{"formula": "W2MoTe3SSe2", "case": "freestanding sheet", "xc": "HSE06@PBE", "theoretical bandgap energy [eV]": 1.68}
{"formula": "CdZn3O4", "sg": "P3m1", "case": "neutral Zn-on-Cd antisite, 32-atom cell, from the pure elements", "xc": "SevenNet-l3i5+D3(BJ) (machine-learned potential)", "formation enthalpy [eV]": -1.07}
{"formula": "Ti2ZrVGe2Si6", "sg": "C222", "xc": "PBE", "remark": "doubtful: it includes the strain energy of another functional's geometry", "mixing energy relative to TiVGeSi3 and TiZrGeSi3 in the C222 structure [meV per atom]": 11.32}
{"formula": "indium(III) arsenide", "case": "neutral fluorine at an interstitial site (F_{i}), periodic cell with 32 atoms", "xc": "PBE", "remark": "doubtful", "total magnetization of the cell [Bohr magnetons]": 0.273, "max. atomic spin moment ms [Bohr magnetons]": 0.011}
{"formula": "SiGeC2", "sg": "P4/mmm", "xc": "WC", "remark": "doubtful: it includes the strain energy of another functional's geometry", "mixing energy relative to GeC and SiC in the Fm-3m structure [meV per atom]": 74.28}
{"formula": "B6N3As2P(10-10)", "sg": "P31m", "case": "slab thickness = 13.4 Å", "xc": "PBE", "⟨dNN⟩ [Å]": 1.669, "height difference between the highest and lowest nuclei in the film [Å]": 12.82, "minimum distance between any two atoms [Å]": 1.458}
{"formula": "MgPbSeTe", "sg": "R3m", "xc": "PBE", "bulk modulus B [GPa]": 45}
{"formula": "CrTiZrN3", "sg": "P3m1", "case": "neutral nitrogen vacancy (VN) (next to 3 Ti and 3 Zr), 24-atom supercell, referenced to the pure elements", "xc": "PET-OMat-S (machine-learned potential)", "formation enthalpy [eV]": 2.94}